DFT results

Task: estimate the r2SCAN+rVV10 result for an S atom (in O2S; bonded to 2 O, and to C of the surface) of reacted SO2 (turned into CH3O2S (with CH3 from the slab, on Si)) on α-cristobalite SiO2 (101) with a trimethylsiloxy grafting density of 2.4 nm⁻² and a surface OH density of 2.4 nm⁻² (coverage 0.61 per nm²) (remark: one of several forms of this termination; other products may be lower).
Answer: shortest S–O bond 1.47 angstrom, maximum bond distance r_max(S–O) 1.63 angstrom, adsorbate–substrate bond distance d(S–C) 1.80 angstrom and Δz above the uppermost heavy atom of the adsorbate-free surface 0.3 angstrom